{"compound": "3C-SiC (F-43m) with Pb on 1.56% of the C sites (7.6×10²⁰ cm⁻³)", "system": "periodic array of neutral dopants, at the undoped r2SCAN lattice, site symmetry -43m", "method": "r2SCAN meta-GGA", "remark": "not checked against measurements", "mean radius R_1 of the first coordination shell of Pb [Å]": 2.298, "off-centre displacement of lead [Å]": 0.00, "mean nearest-neighbour distance at the substitution site in the pristine host [Å]": 1.887}
{"compound": "InGaZnO₄ in the R3m structure with 25% Pb occupancy of the In positions (dopant density 3.1×10²¹ cm⁻³)", "system": "crystal with Ga and Zn in separate layers, periodic array of neutral dopants, at the undoped r2SCAN lattice, site symmetry 3m", "method": "r2SCAN meta-GGA", "remark": "not checked against measurements", "mean radius R_1 of the first coordination shell of Pb [Å]": 2.295, "min. NN distance of Pb [Å]": 2.279, "longest first-neighbour distance around the lead atom [Å]": 2.311, "off-centre displacement of lead [Å]": 0.07, "mean nearest-neighbour distance at the substitution site in the pristine host [Å]": 2.188}